First-principles data

HSE predicts that V_O + 2 F near the amorphous SiO2/amorphous InGaZnO4 interface, model 2 (z = 1.7 Å into amorphous SiO2, with z = 0 at interface 1) (remark: one site in one model; not checked against measurements) has a F binding energy, positive when bound, referenced to 2 separate F_i 5.4 Å into a-SiO2, E_F at the CBM of a-InGaZnO4 of 7.53 eV.